First-principles data

[r²SCAN on r²SCAN+rVV10 geometries] hydroxylated monoclinic HfO2(-111), with 2.3 terminal OH and 2.3 bridging OH per nm², Cl atom (bonded to P) of intact adsorbed PCl3, coverage 0.76 per nm² (remark: at best metastable, as a reacted form is lower): Bader effective charge of chlorine in the ground state = -0.52 e, net Bader charge of the core-ionized chlorine atom, core-hole charge included = 0.12 e, core-hole-induced increase in the adsorbate's Bader electron count (overestimates CT) = 0.21